Formula	Space group	System	Method	Volume per atom [Å³/atom]
Sr2HfS4	No. 55	uniaxial strain ∥ [010]: +0.5%	PET-OMAD-S (machine-learned potential)	24.1
K5Li3O4	No. 215	-	r2SCAN meta-GGA	17.6
BaSrW2O8	No. 82	-	sX-LDA	14.8
Y2Zn2Te	No. 187	-	optPBE-vdW	24.8